First-principles data

Formula, Space group, experiment, Method, Remark, Bulk modulus [GPa]
ZnAu2Al, "Cm, monoclinic", -, PBEsol, -, 131
KAuP2, "Cm, monoclinic", -, MACE-MPA-0 (machine-learned potential), -, 31
Mg2ScAg, "P4/mmm, tetragonal", -, PBEsol, -, 60
tetraarsenic pentasulfide, "P21, monoclinic", -, rVV10, -, 13
AlPO4, I-4, "AlPO4 (berlinite, P3121): bulk modulus = 36 GPa (single crystal, isothermal, pressure derivative assumed 4, static compression)", PBEsol, -, 19
CaZnAsF, "P4/nmm, tetragonal", -, PET-MAD-S 1.6 (machine-learned potential), -, 64
MgPd2Ga, "Fm-3m, cubic", -, LDA, -, 153
Ba3PCl3, "Pm-3m, cubic", -, BEEF-vdW, -, 28
CdY2PbO6, "R3, rhombohedral", -, SevenNet-l3i5 (machine-learned potential), -, 120
ZrMoNiSi3, Amm2, -, HSEsol, -, 170
Ni2AgGe, P4/mmm, -, MACE-MPA-0 (machine-learned potential), -, 146
Ga2SbSe, "P4/mmm, tetragonal", -, HSE06, -, 66
In3GaTeS3, Pm, -, PBEsol, -, 35
Ag3TaSSe3, R3m, -, PBEsol, -, 26
Ti4AuSiC2, "P-6m2, hexagonal", -, PBEsol, -, 177
NbWMoC3, Amm2, -, PET-MAD-S 1.6 (machine-learned potential), -, 280
VB2F8, "C2/m, monoclinic", -, rVV10, -, 18
La4NiPt3Si4, C2, -, MACE-MPA-0 (machine-learned potential), -, 84
SrLuCuSe2S, "Cmc21, orthorhombic", -, PBEsol, -, 56
LiIrS2, "P-3m1, trigonal", -, PET-OMAD-S (machine-learned potential), -, 73
MgCd2Zn2Se5, "Imm2, orthorhombic", -, MACE-MPA-0+D3(BJ) (machine-learned potential), -, 52
Ir2Cu2Pt, "C2/m, monoclinic", -, PET-OMat-S (machine-learned potential), -, 226
LiZn2GaSe4, I-42m, -, PBEsol, -, 51
YPdAs, "F-43m, cubic", -, LDA, -, 114
BaPtH2, "R-3m, rhombohedral", -, PBEsol, doubtful: it relaxed to a cell whose proportions differ from the given one's by over 8%, 33
Zn7S3Te4, "Imm2, orthorhombic", -, Stillinger-Weber (force field), -, 86
Al5N2As3, Imm2, -, PET-MAD-S 1.6 (machine-learned potential), -, 105
Fr2Na6Te3Se, "Fmm2, orthorhombic", -, PET-MAD-S 1.6 (machine-learned potential), -, 16
BaMgCu2, "R-3m, rhombohedral", -, MACE-MPA-0 (machine-learned potential), -, 32
Fe3As2, P-3m1, -, SevenNet-0 (machine-learned potential), -, 109
B2 AlIr, Pm-3m, -, PET-OMAD-S (machine-learned potential), -, 227
VCrC, "P3m1, trigonal", -, PBEsol, -, 250